First-principles data

formula, symmetry, system, theory, remark, complex binding energy for (S_O-Li_i) (q = +5) from S_O (q = +4) + Li_i (q = +1) (positive means attraction) [eV]
monoclinic hafnium(IV) oxide, "P21/c, no. 14", S_O–Li_i pair, PBE0, S_O–Li_i(+5) may not be converged; a level of S_O–Li_i may be missing, -0.52